Calculated properties

* Ti4LuC2O4 [P2/m], (101) surface: r2SCAN surface energy 1.48 J/m²
* Fe-Pt-Zn compound FePt2Zn [I4/mmm], (111) surface: r2SCAN surface energy 1.94 J/m²
* Th3Sr2Si3C [P6_3/mcm], (21-32) surface: r2SCAN surface energy 1.04 J/m²
* barium mercury sulfide (BaHgS2) [Pmc2_1], (010) surface: r2SCAN+rVV10 surface energy 0.62 J/m²